Calculated properties

substrate-free Hf0.5Zr0.5O2 film with a thickness of 8 cation layers, cut parallel to the (101) plane of the polar Pca21 crystal, c-axis polarization, alternating hafnium and zirconium planes, uptake of 1 OH⁻ per 37 Å² on the positive face and as many H⁺ on the negative face; r2SCAN+rVV10 (remark: not checked against measurements); mean bond distance from O to its 2 nearest-neighbor cations at the surface the polarization points toward: 2.02 Å; mean net Bader charge of O coordinated to 2 metal atoms at the positive polar face: -1.28 e; mean bond distance from O to its 3 nearest-neighbor cations at the surface the polarization points toward: 2.17 Å; mean net Bader charge of O coordinated to 3 metal atoms at the positive polar face: -1.33 e; mean length of the bonds from OH to its 2 coordinating metal ions at the positive polar termination: 2.22 Å; mean Bader charge on OH bonded to 2 cations at the positive polar face: -0.70 e